Simulation summary

Mg<sub>2</sub>CuAu<sub>4</sub> [I4/mmm] / r²SCAN (remark: metallic, and in good metals electrons carry most of the heat) / Wiedemann–Franz estimate of the electron thermal conductivity in PBEsol at 300 K: 110 W/m·K / ratio of bulk to shear moduli (K/G): 3.76 / longitudinal wave speed c<sub>L</sub>: 3.44 km s⁻¹ / v<sub>t</sub>: 1.52 km s⁻¹ / Debye-averaged speed of sound: 1.72 km s⁻¹ / characteristic Debye temperature Θ: 197 K / lower limit of lattice thermal conductivity: 0.53 W/m·K
Hf<sub>3</sub>C<sub>2</sub>N [P-3m1] / r²SCAN (remark: metallic, and in good metals electrons carry most of the heat) / electron thermal conductivity k<sub>e</sub> at 300 K (WF law): 72 W/m·K / ratio of bulk to shear moduli (K/G): 1.27 / longitudinal wave speed c<sub>L</sub>: 6.35 km s⁻¹ / v<sub>t</sub>: 3.93 km s⁻¹ / Debye-averaged speed of sound: 4.34 km s⁻¹ / characteristic Debye temperature Θ: 561 K / lower limit of lattice thermal conductivity: 1.5 W/m·K
SmRhGe [Pnma] / r²SCAN (remark: metallic, and in good metals electrons carry most of the heat) / electron thermal conductivity k<sub>e</sub> at 300 K (WF law): 9.9 W/m·K / ratio of bulk to shear moduli (K/G): 2.43 / longitudinal wave speed c<sub>L</sub>: 4.44 km s⁻¹ / v<sub>t</sub>: 2.29 km s⁻¹ / Debye-averaged speed of sound: 2.56 km s⁻¹ / characteristic Debye temperature Θ: 284 K / lower limit of lattice thermal conductivity: 0.69 W/m·K
ZrIn<sub>2</sub>Al [I4/mmm] / r²SCAN (remark: metallic, and in good metals electrons carry most of the heat) / electron thermal conductivity k<sub>e</sub> at 300 K (WF law): 63 W/m·K / ratio of bulk to shear moduli (K/G): 1.43 / longitudinal wave speed c<sub>L</sub>: 5.07 km s⁻¹ / v<sub>t</sub>: 3.05 km s⁻¹ / Debye-averaged speed of sound: 3.37 km s⁻¹ / characteristic Debye temperature Θ: 366 K / lower limit of lattice thermal conductivity: 0.83 W/m·K
Ti<sub>4</sub>SbAsN<sub>2</sub> [P-6m2] / r²SCAN (remark: metallic, and in good metals electrons carry most of the heat) / electron thermal conductivity k<sub>e</sub> at 300 K (WF law): 21 W/m·K / ratio of bulk to shear moduli (K/G): 2.26 / longitudinal wave speed c<sub>L</sub>: 6.57 km s⁻¹ / v<sub>t</sub>: 3.46 km s⁻¹ / Debye-averaged speed of sound: 3.87 km s⁻¹ / characteristic Debye temperature Θ: 482 K / lower limit of lattice thermal conductivity: 1.3 W/m·K
MgNiAgIn [F-43m] / r²SCAN (remark: metallic, and in good metals electrons carry most of the heat) / electron thermal conductivity k<sub>e</sub> at 300 K (WF law): 97 W/m·K / ratio of bulk to shear moduli (K/G): 2.95 / longitudinal wave speed c<sub>L</sub>: 4.33 km s⁻¹ / v<sub>t</sub>: 2.09 km s⁻¹ / Debye-averaged speed of sound: 2.35 km s⁻¹ / characteristic Debye temperature Θ: 275 K / lower limit of lattice thermal conductivity: 0.73 W/m·K
BaZn [Pm-3m] / r²SCAN (remark: metallic, and in good metals electrons carry most of the heat) / electron thermal conductivity k<sub>e</sub> at 300 K (WF law): 28 W/m·K / ratio of bulk to shear moduli (K/G): 1.46 / longitudinal wave speed c<sub>L</sub>: 2.98 km s⁻¹ / v<sub>t</sub>: 1.78 km s⁻¹ / Debye-averaged speed of sound: 1.97 km s⁻¹ / characteristic Debye temperature Θ: 181 K / lower limit of lattice thermal conductivity: 0.35 W/m·K
Mn3B4 [Immm] / r²SCAN (remark: metallic, and in good metals electrons carry most of the heat) / Wiedemann–Franz estimate of the electron thermal conductivity in PBEsol at 300 K: 22 W/m·K / ratio of bulk to shear moduli (K/G): 1.33 / longitudinal wave speed c<sub>L</sub>: 8.96 km s⁻¹ / v<sub>t</sub>: 5.49 km s⁻¹ / Debye-averaged speed of sound: 6.06 km s⁻¹ / characteristic Debye temperature Θ: 897 K / lower limit of lattice thermal conductivity: 2.7 W/m·K
inverse perovskite Sc<sub>3</sub>InN / r²SCAN (remark: metallic, and in good metals electrons carry most of the heat) / electron thermal conductivity k<sub>e</sub> at 300 K (WF law): 34 W/m·K / ratio of bulk to shear moduli (K/G): 1.27 / longitudinal wave speed c<sub>L</sub>: 6.85 km s⁻¹ / v<sub>t</sub>: 4.24 km s⁻¹ / Debye-averaged speed of sound: 4.68 km s⁻¹ / characteristic Debye temperature Θ: 535 K / lower limit of lattice thermal conductivity: 1.3 W/m·K
Sc6Sn2N [Fm-3m] / r²SCAN (remark: metallic, and in good metals electrons carry most of the heat) / electron thermal conductivity k<sub>e</sub> at 300 K (WF law): 11 W/m·K / ratio of bulk to shear moduli (K/G): 1.98 / longitudinal wave speed c<sub>L</sub>: 5.51 km s⁻¹ / v<sub>t</sub>: 3.03 km s⁻¹ / Debye-averaged speed of sound: 3.37 km s⁻¹ / characteristic Debye temperature Θ: 369 K / lower limit of lattice thermal conductivity: 0.87 W/m·K
Ti2GaC [R3m] / r²SCAN (remark: metallic, and in good metals electrons carry most of the heat) / electron thermal conductivity k<sub>e</sub> at 300 K (WF law): 49 W/m·K / ratio of bulk to shear moduli (K/G): 1.32 / longitudinal wave speed c<sub>L</sub>: 7.43 km s⁻¹ / v<sub>t</sub>: 4.56 km s⁻¹ / Debye-averaged speed of sound: 5.04 km s⁻¹ / characteristic Debye temperature Θ: 628 K / lower limit of lattice thermal conductivity: 1.6 W/m·K
Cu3Co3S8 [R-3m] / r²SCAN (remark: metallic, and in good metals electrons carry most of the heat) / electron thermal conductivity k<sub>e</sub> at 300 K (WF law): 10 W/m·K / ratio of bulk to shear moduli (K/G): 2.64 / longitudinal wave speed c<sub>L</sub>: 5.98 km s⁻¹ / v<sub>t</sub>: 3.00 km s⁻¹ / Debye-averaged speed of sound: 3.37 km s⁻¹ / characteristic Debye temperature Θ: 403 K / lower limit of lattice thermal conductivity: 1.1 W/m·K